First-principles data

With r2SCAN, we obtain for an In atom (bonded to 5 O; 3.88 Å from the defect) (the higher in shift of 2 such) at an O vacancy holding one H (charge +1; as H on metal; the missing O was bonded to 1 In, 1 Ga and 2 Zn; nearest metals In at 1.9 Å, Zn at 2.0 Å, Zn at 2.1 Å, Ga at 2.2 Å and Ga at 3.6 Å) in amorphous oxide with a metal composition of In:Ga:Zn = 2:1:1 (remark: not checked against measurements; a learned potential made the glass; without the cell's charged background, about 0.2 eV higher per unit of positive charge; with the core hole its sign may differ) a ΔEB(In 1s, initial state) with respect to the pristine-film In average of 0.36 eV and an initial-state indium 1s core-electron binding energy minus that of the same atom without the defect of 0.12 eV.

With r2SCAN, we obtain for an In atom (bonded to 6 O; to 7 O without the defect; 3.92 Å from the defect) at an O vacancy (charge +2; the missing O was bonded to 2 In and 2 Zn; nearest metals In at 2.0 Å, Zn at 2.3 Å, Zn at 2.3 Å, In at 3.0 Å and Zn at 3.4 Å) in amorphous oxide with a metal composition of In:Ga:Zn = 3:1:1 (remark: not checked against measurements; a learned potential made the glass; includes a lasting rearrangement of the glass; without the cell's charged background, about 0.2 eV higher per unit of positive charge; with the core hole its sign may differ) a ΔEB(In 1s, initial state) with respect to the pristine-film In average of 0.38 eV and an initial-state indium 1s core-electron binding energy minus that of the same atom without the defect of 0.02 eV.